When Hf₃PdNiCuAl₃ in #174 is calculated with PET-OMat-S (machine-learned potential), the bulk modulus is 128 GPa. When Y₃RhPd₂Ga₃ in #189 is calculated with MACE-MPA-0 (machine-learned potential), the bulk modulus is 90 GPa. We ran DFT-r2SCAN on MgGa₂Se₂Te₂ in #5 and found that its bulk modulus is 34 GPa. When Mg₄Zr₄ZnCd in #65 is calculated with DFT-r2SCAN, the bulk modulus is 69 GPa.